Calculated properties

Compound, Space group, Functional, Volume per atom [A^3/atom]
InGeO3, P-31m, r2SCAN+D3(BJ)-ATM, 14.5
CsVN2, Fd-3m, PBEsol, 17.8
S2 Sc1 Zn1, R3̄m, HISS, 17.5
As2 Ga4 In1 P3, R3m, LDA, 21.7